We ran r²SCAN on a (101)-oriented PdIr4Nb5 surface (No. 123) (5.6 Å slab) and found that its surface energy is 2.84 J/m2.

When a (010)-oriented RbGeF2Cl surface (No. 11) (15.0 Å slab) is calculated with r²SCAN-L (remark: doubtful: it includes the strain energy of another functional's geometry), the surface energy is 0.16 J/m2.

We ran PBEsol on a (101)-oriented NiNb2 surface (No. 140) (11.4 Å slab) and found that its surface energy is 2.74 J/m2.

When a (100)-oriented Tl2Na3Br5 surface (No. 12) (12.6 Å slab) is calculated with PBEsol, the surface energy is 0.22 J/m2.